HSE03 gives orthorhombic In₅Ge(100) (Cmmm) (film 10.6 angstroms in thickness) (remark: doubtful: it includes the strain energy of another functional's geometry) a surface energy of 0.3 J m⁻².